Calculated properties

r2SCAN predicts that orthorhombic Cu$_{6}$GaAl (Pmm2) has a formation energy of -0.15 eV/atom.

r2SCAN+rVV10 gives the (001) surface of LaSbSe (I4/mmm) a work function of 4.84 eV.

a hydrogen-like model (on r2SCAN's band mass) gives the H$_{\mathrm{i}}$ defect in cubic silver selenate (Ag$_{2}$SeO$_{4}$) (Fd-3m) a defect's donor level, below the conduction-band bottom of 0.05 eV and a defect's deepest level, from the nearer band edge of 0.05 eV.

PBE gives the F–Si–CH$_{2}$–Si(NH)–F dimer under −1% strain a strain and crowding energy of 1.16 eV per dimer and an ionisation energy of 5.17 eV.